[HSEsol] PbSe, two-dimensional (2D) nanosheet, +2.4% in-plane biaxial strain: ionization potential = 5.22 eV
[r2SCAN] MoSe2, two-dimensional (2D) nanosheet, -2% in-plane biaxial strain: ionization potential = 5.47 eV
[LDA] W2S3Se, two-dimensional (2D) nanosheet, uniaxial Δa/a0 = +1%, with a the shortest lattice vector (remark: doubtful): ionization potential = 5.60 eV
[LDA] Sn4S3Se, two-dimensional (2D) nanosheet (remark: doubtful): ionization potential = 4.56 eV
[r2SCAN] AsTeCl, two-dimensional (2D) nanosheet: ionization potential = 6.08 eV
[PBE] SnS2, two-dimensional (2D) nanosheet: ionization potential = 6.81 eV
[HSE06@PBE] BiSbSe3, two-dimensional (2D) nanosheet (remark: doubtful): ionization potential = 5.86 eV
[PBEsol] TlGaSSe, two-dimensional (2D) nanosheet (remark: doubtful): ionization potential = 5.02 eV
[LDA] ScSbSe2Te, sheet, +1% biaxial strain in its plane (remark: doubtful): ionization potential = 4.94 eV
[HSE06] Ga2TeSe, two-dimensional (2D) nanosheet, +0.5% in-plane biaxial strain (remark: doubtful): ionization potential = 6.12 eV
[PBEsol] WMoS4, two-dimensional (2D) nanosheet, +6% in-plane uniaxial strain perpendicular to the shortest lattice vector: ionization potential = 5.76 eV
[PBE0@PBE] As4Se3S3, sheet, +4% uniaxial strain along a shortest lattice vector (remark: doubtful): ionization potential = 6.32 eV
[AM05] Hg2MoO4, sheet: ionization potential = 6.51 eV
[PBE0@PBE] Al2TeSe, two-dimensional (2D) nanosheet (remark: doubtful): ionization potential = 6.34 eV
[HSE06] TiSn2S4Se2, two-dimensional (2D) nanosheet (remark: doubtful): ionization potential = 6.61 eV
[PBE] Sn2SSe3, two-dimensional (2D) nanosheet (remark: doubtful): ionization potential = 6.28 eV
[r2SCAN] ThTe3, sheet: ionization potential = 5.85 eV
[PBE] BP, two-dimensional (2D) nanosheet: ionization potential = 5.13 eV
[PBE] BiSbSeTe2, two-dimensional (2D) nanosheet, +1.5% in-plane biaxial strain (remark: doubtful): ionization potential = 5.18 eV
[HSE06@PBE] GaS, two-dimensional (2D) nanosheet, -1.5% in-plane uniaxial strain perpendicular to the shortest lattice vector: ionization potential = 6.83 eV
[PW91] GeSb2SeTe3, two-dimensional (2D) nanosheet, +2.4% in-plane biaxial strain (remark: doubtful): ionization potential = 5.19 eV
[HSE06] InSe, two-dimensional (2D) nanosheet, uniaxial Δa/a0 = +2%, with a the shortest lattice vector: ionization potential = 5.79 eV
[HSE03] PbO, two-dimensional (2D) nanosheet, -2.4% in-plane uniaxial strain perpendicular to the shortest lattice vector: ionization potential = 5.34 eV
[PBE+D3(BJ)] BiSbSe2Te, two-dimensional (2D) nanosheet: ionization potential = 5.70 eV